At the PBEsol level, Na<sub>2</sub>MgZrSe<sub>4</sub> (P2/m, no. 10) ((010) plane strained biaxially by +1%, remaining dimensions unchanged) shows a strain energy E<sub>s</sub> of 1.393 meV atom⁻¹ and a mean biaxial stress (tension positive) of 0.962 GPa.
At the MACE-MPA-0 (machine-learned potential) level, InAl<sub>3</sub>P<sub>3</sub>As (Pm, no. 6) shows a formation energy from the elements of -0.5 eV per atom.
According to WC, InNbO<sub>4</sub> (F-43m, no. 216) has a calculated VBM–CBM gap of 4.4 eV.
According to r2SCAN+D3(BJ), CSbO<sub>3</sub> (R-3m, no. 166) has a lowest ω<sub>opt</sub>(Γ) (< 0 if imaginary) of -158.9 cm^-1.
According to DD-RSH-CAM, Cu<sub>2</sub>InGaS<sub>4</sub> (I-4, no. 82) has a calculated VBM–CBM gap of 2.2 eV.
At the PBEsol level, chalcopyrite CdSiAs<sub>2</sub> (biaxial ε<sub>∥</sub> = +2%, (100) plane) shows a calculated E<sub>g</sub> (direct) of 0.502 eV. As measured, unstrained CdSiAs2 (chalcopyrite, I-42d) has a band gap of 1.6 eV (298 K).
According to r2SCAN, TiNb<sub>5</sub>C<sub>3</sub> (P31m, no. 157) has a ρ of 7.271 g cm⁻³, a mean nearest-neighbour distance of 2.178 Å, a unit-cell parameter a of 5.398 Å, a c-axis length of 4.964 Å, an average nearest-neighbor distance around Nb (CN = 3) of 2.190 Å and an average nearest-neighbor distance around Ti (CN = 3) of 2.166 Å.
At the OFR2 level, Pb<sub>3</sub>Mg<sub>2</sub>S<sub>3</sub>Se<sub>2</sub> (R3m, no. 160) shows an atomic volume of 23 A^3/atom.
At the optB86b-vdW level, ScCo2In (Fm-3m) shows a calculated VBM–CBM gap of 0.0 eV.
According to WC, InGeI<sub>2</sub>Br (Cm, no. 8) (remark: doubtful: it includes the strain energy of another functional's geometry) has a formation energy from the elements of -0.6 eV per atom.
At the Stillinger-Weber (force field) level, Cd<sub>3</sub>ZnS<sub>3</sub>Te (Pm, no. 6) (biaxial ε<sub>∥</sub> = +1%, (010) plane) (remark: without LO-TO splitting) shows a top zone-centre optical mode of 421 cm^-1.
According to PET-MAD-S 1.6+D3(BJ) (machine-learned potential), CsH<sub>2</sub>As (C2, no. 5) has a Voigt–Reuss–Hill shear modulus of 15.23 GPa, a Hill-averaged Young's modulus of 32.76 GPa, an isotropic Poisson ratio (VRH) of 0.075, a v<sub>L</sub> (polycrystal) of 2.954 km/s, a transverse elastic wave velocity in the polycrystal of 2.002 km/s and a θ<sub>D</sub>^el of 228.9 K.